First-principles data

formula & space group & system & functional & remark & result \\
\hline
gas-phase electron-impact dissociative ionization SbH$_{2}$F + e⁻ → H⁺ + SbHF + 2e⁻ & - & - & PBE0-D3(BJ)//ωB97X-D3(BJ) & not checked against measurements & reaction threshold energy from thermochemistry at 0 K 16.29 eV \\
clean Al(111) surface after uptake of 7.3 F atoms/nm² & - & reaction 1/2 F2(g) → F(surface), 0.83 nm² slab cell & r²SCAN+rVV10 & this method missed its lab check; a rebuilt layer, which a real surface needn't reach & mean energy of reaction for building up this coverage from zero -4.58 eV; mean energy of reaction for raising the coverage from 4.8 per nm² to this value -4.66 eV \\
free pair of neutral rubidium and antimony atoms & - & lowest-energy state found, with respect to the isolated atoms & scalar-relativistic CCSD(T) & not checked against measurements & E$_{int}$ at R = 0.9 Å 364.4 eV; E$_{int}$ at R = 1 Å 236.7 eV; E$_{int}$ at R = 1.1 Å 159.3 eV; E$_{int}$ at R = 1.2 Å 109.6 eV; E$_{int}$ at R = 1.3 Å 76.22 eV; E$_{int}$ at R = 1.4 Å 53.16 eV \\
GaAs & F$\bar{4}$3m, no. 216 & substitutional Si on the As site at the Ga-core 30° Shockley partial, Burgers vector 1/6⟨112⟩, line along ⟨110⟩, glide plane (111), core structure: glide set, with its core atoms paired along the line, one defect per 16.0 Å of line & r2SCAN & this method missed its lab check in Si; includes the potential of a charged line, which depends on the cell & binding energy to the dislocation (positive = attractive) at a Fermi level 0.18 eV above the VBM 0.54 eV; binding energy to the dislocation (positive = attractive) at a Fermi level 0.88 eV above the VBM 0.01 eV \\
third transition state in the aqueous cleavage of the In-O bond of In(OH)2(H2O)-OGa(OH)2(H2O) (a cluster model of an oxide of In, Ga, Zn or Sn, such as IGZO or ITO) by H2O2 (keeping its O-O bond) & - & 3 further explicit waters, etchant at 1 mol/L, a path on which the metal first binds the new group; at this point: In-O breaks & B3LYP-D4/C-PCM & - & In–O_LG distance (LG: leaving group) 3.289 angstrom; absolute value of the imaginary frequency 63 cm-1 \\
isolated Y atom on a suspended pristine 1H-MoS$_{2}$ monolayer & - & - & rev-vdW-DF2 on r²SCAN+rVV10 geometries & the same calculation in r2SCAN+rVV10 missed its lab check & adsorption energy at the most stable site, relative to the isolated atom (positive = bound) 2.53 eV; E$_{TS}$ − E$_{free}$ atom for penetration through the sheet 1.88 eV \\
β-Si$_{3}$N$_{4}$ & - & Mn substituting for Si (Mn$_\text{Si}$), defect charge +1, total spin 1, approximate point group Cs & r²SCAN on HSE06 geometries & - & summed spin population Σρ(Mn) 1.82 electrons; summed spin population Σρ(N) 0.11 electrons; summed spin population Σρ(Si) 0.07 electrons \\
silicon (001)-2x1 passivated with hydrogen except at the sites involved & - & reaction F* + H* → HF(g) (recombinative desorption) at the two atoms of one dimer (Si-F and Ge-H), A$_{cell}$ = 2.36 nm² & r²SCAN+rVV10 & its k-points omit Γ, so the gap may be too wide & E$_{HOMO}$ − E$_{vac}$ of the slab before the reaction step -5.47 eV; vacuum-referenced LUMO level of the slab prior to the reaction -3.50 eV; highest occupied level of the slab relative to the vacuum level after the reaction and removal of any gaseous product -5.27 eV \\